low-density a-InGaZnO4 model with ρ = 4.75 g·cm⁻³, Ga atom (bonded to 4 O at 1.81 to 1.93 Å), defect-free, quenched sample 1; r²SCAN (remark: such values missed their lab check; a learned potential made the glass); quadrupole coupling C_Q of ⁷¹Ga: 18.0 MHz; field-gradient asymmetry η: 0.82